{"compound": "Ag3Sn2Ge3P6(100) surface", "space_group": "I-43m", "method": "r2SCAN+rVV10", "remark": "may be polar", "surface formation energy [J m-2]": 1.0}
{"compound": "ScGaS3(010) surface", "space_group": "Cc", "method": "DFT-r2SCAN", "surface formation energy [J m-2]": 0.4}
{"compound": "Nb5TcNi2B6(001) surface", "space_group": "Cm", "system": "no spin", "method": "DFT-r2SCAN", "surface formation energy [J m-2]": 3.2}
{"compound": "HfMo2(110) surface", "space_group": "Fd-3m", "method": "DFT-r2SCAN", "surface formation energy [J m-2]": 2.9}
{"compound": "tetragonal YOF(101) surface", "method": "DFT-r2SCAN", "surface formation energy [J m-2]": 0.8}
{"compound": "Bi4Ta6Nb12O13(001) surface", "space_group": "P4/mmm", "method": "DFT-r2SCAN", "surface formation energy [J m-2]": 0.4}
{"compound": "BP(11-20) surface", "space_group": "P6_3mc", "method": "r2SCAN+rVV10", "surface formation energy [J m-2]": 2.1}
{"compound": "TiNbRu2(110) surface", "space_group": "Fm-3m", "method": "DFT-r2SCAN", "surface formation energy [J m-2]": 2.2}
{"compound": "Ir6Bi5S2", "space_group": "R-3m", "system": "(10-14) surface", "method": "DFT-r2SCAN", "surface formation energy [J m-2]": 0.5}
{"compound": "Ta8MoGa2Sn(11-1) surface", "space_group": "C2/c", "method": "DFT-r2SCAN", "surface formation energy [J m-2]": 2.4}
{"compound": "Lu2HfZrAuTl3(103) surface", "space_group": "P4mm", "method": "DFT-r2SCAN", "surface formation energy [J m-2]": 1.1}
{"compound": "AlCr2Nb3O12(110) surface", "space_group": "P2/c", "method": "DFT-r2SCAN", "surface formation energy [J m-2]": 1.4}
{"compound": "VFe3(210) surface", "space_group": "Fm-3m", "method": "DFT-r2SCAN", "surface formation energy [J m-2]": 2.7}
{"compound": "tetragonal MoB(114) surface", "method": "DFT-r2SCAN", "surface formation energy [J m-2]": 3.1}
{"compound": "Tb2Fe3Al", "space_group": "P63/mmc", "system": "(0001) surface", "method": "DFT-r2SCAN", "surface formation energy [J m-2]": 1.6}
{"compound": "Ca5Sm2Rh(201) surface", "space_group": "C2/m", "method": "DFT-PBEsol", "surface formation energy [J m-2]": 0.6}